Compound, Symmetry, Case, Functional, Remark, Formation energy [eV]
TiNb2WAl12, No. 35, "neutral carbon interstitial, 48-atom cell, from the pure elements", r²SCAN, -, 1.40
Sn3Ge4Si5, Pm, "neutral Si vacancy (site 5 of 5), 24-atom cell, from the pure elements", GGA-PBEsol, -, 1.29
Cd7S6Se, R3m, "neutral S vacancy (site 4 of 6), 42-atom cell, from the pure elements", HSE, doubtful: it includes the strain energy of another functional's geometry, 3.07
ZrTiGe2O8, No. 8, "neutral oxygen vacancy (site 2 of 8), 36-atom cell, from the pure elements", HSE, -, 3.04
La3ScO6, No. 38, "neutral scandium-on-lanthanum antisite defect (site 2 of 2), 30-atom cell, from the pure elements", MACE-MPA-0 (machine-learned potential), -, 0.78
double perovskite Ca2FeOsO6, -, "neutral fluorine interstitial, 40-atom cell, from the pure elements", r²SCAN, "doubtful: the cells may be in different spin or electronic states, so their differences needn't come from the stated change", -1.07
CdZnSSe, No. 25, "neutral sulfur vacancy (site 1 of 3), 24-atom cell, from the pure elements", r²SCAN+D3(BJ)-ATM, -, 3.29
Mg3RhAg, No. 63, "neutral magnesium vacancy (next to 2 Ag, 9 Mg and 3 Rh), 30-atom cell, from the pure elements", optB88-vdW, doubtful: it includes the strain energy of another functional's geometry, 1.35
RbMgBi, P4/nmm, "neutral Rb vacancy, 24-atom cell, from the pure elements", r²SCAN+rVV10, doubtful: it includes the strain energy of another functional's geometry, 2.01
Ir3Cu, No. 12, "neutral iridium vacancy (next to 4 Cu and 8 Ir), 36-atom cell, Ir-rich", PET-OMat-S (machine-learned potential), -, 1.55
HfNbCSn, No. 164, "neutral hafnium vacancy, 32-atom cell, from the pure elements", mBEEF, doubtful: it includes the strain energy of another functional's geometry, 3.95
Cu6MnWSe8, No. 115, "neutral selenium vacancy (next to 3 Cu and 1 Mn), 32-atom cell, from the pure elements", r²SCAN, -, 1.91
In4Ga3As2Sb5, No. 1, "neutral arsenic-on-gallium antisite defect (next to 6 Sb), 28-atom cell, from the pure elements", PET-OMAD-S (machine-learned potential), -, 0.11
Ta7W5, No. 65, "neutral tantalum-on-tungsten antisite defect (next to 8 Ta), 24-atom cell, W-rich", r²SCAN, -, 0.45
Ca2Pt3InAl4, No. 115, "neutral native indium interstitial, 30-atom cell, from the pure elements", rev-vdW-DF2, doubtful: it includes the strain energy of another functional's geometry, 1.74
CaIrAl4Si2, P4/mmm, "neutral Si-on-Al antisite, 32-atom cell, from the pure elements", PET-OMat-S (machine-learned potential), -, 0.51
ScHfPt6, P4/mmm, "neutral Hf-on-Sc antisite, 32-atom cell, from the pure elements", SOGGA, doubtful: it includes the strain energy of another functional's geometry, -0.36
ordered Zr3In0.75Ga0.25, No. 123, "neutral zirconium vacancy (site 2 of 5), 32-atom cell, from the pure elements", r²SCAN+SOC, doubtful: it includes the strain energy of another functional's geometry, 1.48
Cs2CaCd2Te4, C2/m, "neutral Te vacancy (3-fold site), 36-atom cell, from the pure elements", HSE, -, 2.48
GaGe2Sb, I-42d, "neutral Ga-on-Sb antisite, 32-atom cell, from the pure elements", HSE, doubtful: it includes the strain energy of another functional's geometry, 0.61
Rb3K2AuBi2, R-3m, "neutral Rb-on-Au antisite, 32-atom cell, from the pure elements", r²SCAN, -, 1.74
Nb2MoAl3N6, No. 156, "neutral nitrogen vacancy (next to 1 Mo and 3 Nb), 48-atom cell, from the pure elements", MACE-MPA-0 (machine-learned potential), -, 1.45
TiMoAlC, No. 186, "neutral carbon-on-aluminum antisite defect, 32-atom cell, from the pure elements", vdW-DF3-opt2, -, 4.06
TiAl7, No. 225, "neutral titanium vacancy, 32-atom cell, Ti-rich", r²SCAN, doubtful, 1.37
aluminum selenide, No. 156, "neutral selenium vacancy (site 2 of 3), 45-atom cell, Se-rich", LDA, doubtful: it includes the strain energy of another functional's geometry, 3.42
Al3BN2P2, P3m1, "neutral O interstitial, 32-atom cell, from the pure elements", HSE, doubtful: it includes the strain energy of another functional's geometry, -1.63
MgZrPtPd, No. 216, "neutral platinum-on-zirconium antisite defect, 32-atom cell, from the pure elements", r²SCAN, -, 1.38
YSc2InN4, No. 12, "neutral nitrogen vacancy (next to 1 In, 4 Sc and 1 Y), 32-atom cell, from the pure elements", GGA-PBEsol, -, 2.77
InGa6P7, No. 160, "neutral indium-on-phosphorus antisite defect (site 4 of 7), 42-atom cell, from the pure elements", r²SCAN+D4, doubtful: it includes the strain energy of another functional's geometry, 3.27
Ti2NbMo5, No. 139, "neutral niobium-on-molybdenum antisite defect (next to 8 Mo), 32-atom cell, from the pure elements", AM05, doubtful: it includes the strain energy of another functional's geometry, 0.00
Al2B4N3P3, No. 21, "neutral phosphorus vacancy (next to 4 B), 48-atom cell, from the pure elements", GGA-PBEsol, -, 2.39
LiCu3TiTe4, No. 215, "neutral lithium-on-titanium antisite defect, 36-atom cell, from the pure elements", r²SCAN, doubtful, 2.08